First-principles data

Q: What does DFT-HSE06 give for oxygen vacancy with 2 incorporated hydrogen atoms near the interface of monoclinic HfO<sub>2</sub>(001) on amorphous SiO<sub>2</sub> (d = 5.9 Å from interface 1 into m-HfO<sub>2</sub>) (remark: one site in one model; an unsure charge correction; its depth differs with its charge; this method missed its lab check)?
A: The ε(-2/-4) − E<sub>VBM</sub> (monoclinic HfO<sub>2</sub>) is 5.59 eV.

Q: What does BEEF-vdW on rescaled rev-vdW-DF2 geometries give for a single Zn-for-Ni substitution 1.4 Å under the terminating Al plane of NiAl(100) (remark: the same calculation in rev-vdW-DF2 missed its lab check on pure metals; the clean slab may be magnetic)?
A: The Zn-on-Ni substitutional formation energy E<sub>form</sub> with chemical potentials from the elemental solids (Ni ferromagnetic) is 1.56 eV.

Task: estimate the PBEsol on HSE06 geometries result for Ge on In's site next to Zn on In's site in bixbyite In2O3 [Ia-3] (charge +1, spin 1/2, on the In site with 6 O at a mean 2.18 Å and the In site with 6 O at a mean 2.19 Å, about C1 symmetry, nucleus: In with 6 O at 2.11 to 2.27 Å, 2.27 Å from the atom with the most spin) (remark: a lower, rearranged state exists; the isotropic part lacks core polarization).
Answer: indium-115 isotropic HFC constant -73.5 MHz and anisotropic ¹¹⁵In hyperfine interaction constant b (A∥ = a + 2b) -0.19 MHz

Task: estimate the r2SCAN+rVV10 result for S-covered Cu(100) at a coverage of 1.0 S atoms/nm², starting from the clean surface (lateral cell area of 1.01 nm²) (remark: from a provisional projection).
Answer: average ICOHP of the S-Cu bonds for added S coordinated to 4 Cu -1.93 eV and mean ICOBI per S–Cu bond, added S with 4 Cu neighbours 0.27